First-principles data

- a-SiO2 slab with 4.1 surface OH per nm², reaction O-H* + Hf(NMe2)4 → O-Hf(NMe2)3* + HNMe2 (Hf(NMe2)4 = tetrakis(dimethylamido)hafnium) at a full inhibitor layer of trimethoxy(propyl)silane (bound by Si(nPr)(OMe)3 + H* → SiC5H13O2* + CH4O; 2.8 per nm²), less one molecule per cell,, 1.45 nm² slab cell, gas phase at 10 Pa: transition-state theory on rev-vdW-DF2//r²SCAN+rVV10 (remark: not checked against measurements; one patch of a glass that a learned potential made; the slab has a lower form; with estimated vibrations) log₁₀ of the net reaction rate per surface site (s⁻¹) at 150 °C, side reactions ignored 3.3, log₁₀ of the net reaction rate per surface site (s⁻¹) at 250 °C, side reactions ignored 1.8, log₁₀ of the net reaction rate per surface site (s⁻¹) at 350 °C, side reactions ignored 0.9
- amorphous HfO2 with 6.7 OH per nm², reaction C3H9Si* + H2O → C3H10OSi + H* at a full inhibitor layer of hexamethyldisilazane (bound by SiMe3(NHSiMe3) + H* → SiC3H9* + SiC3H11N; 2.5 per nm²), 1.19 nm² cell, gas at 10 Pa: transition-state theory on rev-vdW-DF2//r²SCAN+rVV10 (remark: r2SCAN+rVV10 missed its lab check on layers' densities and losses; one patch of a glass that a learned potential made; with estimated vibrations) log₁₀ of the net reaction rate per surface site (s⁻¹) at 150 °C, side reactions ignored -14.0, log₁₀ of the net reaction rate per surface site (s⁻¹) at 250 °C, side reactions ignored -11.3, log₁₀ of the net reaction rate per surface site (s⁻¹) at 350 °C, side reactions ignored -9.4, log₁₀ of the net reaction rate per surface site (s⁻¹) at 450 °C, side reactions ignored -8.0
- a-Al2O3 slab with 7.2 surface OH per nm², reaction O-[C3H9Si]* + MoCl5 → O-MoCl4* + [C3H9Si]Cl at a full inhibitor layer of (dimethylamino)trimethylsilane (bound by SiMe3(NMe2) + H* → SiC3H9* + C2H7N; 2.7 per nm²), 1.11 nm² slab cell, gas phase at 10 Pa: transition-state theory on r²SCAN+rVV10 (remark: not checked against measurements; one patch of a glass that a learned potential made; the slab has a lower form; with estimated vibrations) log₁₀ of the net reaction rate per surface site (s⁻¹) at 250 °C, side reactions ignored -9.9, log₁₀ of the net reaction rate per surface site (s⁻¹) at 400 °C, side reactions ignored -8.1, log₁₀ of the net reaction rate per surface site (s⁻¹) at 550 °C, side reactions ignored -6.9
- amorphous Si3N4 with 4.3 NH2 and 4.3 NH per nm², carrying the product of N-H* + RuCp2 → N-Ru(C5H5)* + CpH, reaction Ru(C5H5)* + H2 → RuH* + CpH, 1.16 nm² slab cell, gas phase at 10 Pa: transition-state theory on optB88-vdW//r²SCAN+rVV10 (remark: not checked against measurements; from a constrained structure, not a true saddle; its edge-sharing tetrahedra may be unusually reactive; one patch of a glass that a learned potential made; the reference surface relaxed to a lower form; the slab has a lower form; the surface rearranged as it relaxed; with estimated vibrations) log₁₀ of the net reaction rate per surface site (s⁻¹) at 150 °C, side reactions ignored -27.6, log₁₀ of the net reaction rate per surface site (s⁻¹) at 250 °C, side reactions ignored -21.0, log₁₀ of the net reaction rate per surface site (s⁻¹) at 350 °C, side reactions ignored -16.6, log₁₀ of the net reaction rate per surface site (s⁻¹) at 450 °C, side reactions ignored -13.4
- clean Ru(0001), reaction [C2H5S]* + Hf(NMe2)4 → NMe2* + [C2H5S]Hf(NMe2)3 (Hf(NMe2)4 = tetrakis(dimethylamido)hafnium) at a full inhibitor layer of diethyl sulfide (bound by Et2S → C2H5S* + C2H5*; 2.5 per nm²), 1.57 nm² slab cell, gas phase at 10 Pa: transition-state theory on optB88-vdW//r²SCAN+rVV10 (remark: not checked against measurements; no saddle was found; the products lie above the transition state; with estimated vibrations) log₁₀ of the net reaction rate per surface site (s⁻¹) at 150 °C, side reactions ignored -17.1, log₁₀ of the net reaction rate per surface site (s⁻¹) at 250 °C, side reactions ignored -13.2, log₁₀ of the net reaction rate per surface site (s⁻¹) at 350 °C, side reactions ignored -10.6
- clean Cu(111), reaction AlEt3 → AlEt2* + Et* (AlEt3 = triethylaluminium), 0.88 nm² slab cell, gas phase at 10 Pa: transition-state theory on r²SCAN+rVV10 (remark: this method missed its lab check on sticking probabilities; crowded by its periodic images; the product can fall back, so it assumes a further step that takes 1 s) log₁₀ of the net reaction rate per surface site (s⁻¹) at 150 °C, side reactions ignored 0.6, log₁₀ of the net reaction rate per surface site (s⁻¹) at 250 °C, side reactions ignored 0.1, log₁₀ of the net reaction rate per surface site (s⁻¹) at 350 °C, side reactions ignored -2.0, log₁₀ of the net reaction rate per surface site (s⁻¹) at 450 °C, side reactions ignored -3.5
- clean W(110), reaction [C8H20NSi]* + Hf(NMe2)4 → NMe2* + [C8H20NSi]Hf(NMe2)3* (Hf(NMe2)4 = tetrakis(dimethylamido)hafnium) at a full inhibitor layer of butyl(dimethylamino)dimethylsilane (bound by SiMe2(nBu)(NMe2) → SiC8H20N* + ½ H2; 2.0 per nm²), 1.48 nm² slab cell, gas phase at 10 Pa: transition-state theory on rev-vdW-DF2//r²SCAN+rVV10 (remark: not checked against measurements; from a constrained structure, not a true saddle; the final products' energy is unknown; with estimated vibrations) log₁₀ of the net reaction rate per surface site (s⁻¹) at 150 °C, side reactions ignored -34.2, log₁₀ of the net reaction rate per surface site (s⁻¹) at 250 °C, side reactions ignored -28.9, log₁₀ of the net reaction rate per surface site (s⁻¹) at 350 °C, side reactions ignored -25.4
- bare (100) face of TiN, reaction [CH3O]* + Ru(EtCp)2 → EtCp* + [CH3O]Ru(EtCp) (Ru(EtCp)2 = bis(ethylcyclopentadienyl)ruthenium) at a full inhibitor layer of trimethoxy(propyl)silane (bound by Si(nPr)(OMe)3 → SiC5H13O2* + CH3O*; 1.7 per nm²), 1.78 nm² slab cell, gas phase at 10 Pa: transition-state theory on rev-vdW-DF2//r²SCAN+rVV10 (remark: not checked against measurements; from a constrained structure, not a true saddle; its electronic state is in doubt; the final products' energy is unknown; with estimated vibrations) log₁₀ of the net reaction rate per surface site (s⁻¹) at 150 °C, side reactions ignored -67.6, log₁₀ of the net reaction rate per surface site (s⁻¹) at 250 °C, side reactions ignored -54.8, log₁₀ of the net reaction rate per surface site (s⁻¹) at 350 °C, side reactions ignored -46.1